First-principles data

[LAK on r2SCAN geometries] amorphous form of InGaZnO4, O atom (bonded to 1 In, 1 Ga and 2 Zn at 1.87 to 2.18 Å), quenched structure 5, no defects (remark: such values missed their lab check; a learned potential made the glass): quadrupole coupling C_Q of ¹⁷O = -1.69 MHz